DFT results

1. Al3 C5 Zr3 in P63/mmc, under an applied pressure of 6 GPa: DFT (r2SCAN) volume 11.9 Å³/atom
2. Mg1 O4 Sn3 in Cm: HSE06@PBE calculated smallest direct gap 2.122 eV
3. Co12 Eu2 Ni5 in R-3m: PBE+U net magnetic moment 0.40 μB/atom
4. Bi6 Na1 Y1 in P4/mmm, under uniaxial strain of +2.25% in the [001] direction, other dimensions fixed: DFT-LDA density of states within about 0.2 eV of the Fermi level 0.482 states/eV per atom, energy relative to the unstrained cell 2.825 meV/atom, uniaxial stress, positive in tension 1.439 GPa